BaLaPd2P2 (P-3m1), at 3 GPa by r²SCAN -> volume 22.0 A^3/atom
Ge5Si (Imm2) by PBEsol (remark: without LO-TO splitting) -> highest Γ-point phonon frequency 385 cm⁻¹
Al4As2PSb (I-4), on the lattice of Ga4As2PSb by HISS+SOC -> theoretical smallest direct gap 1.885 eV
InGa3P2Bi2 (Pm) by PBEsol -> formation energy per atom -0.03 eV per atom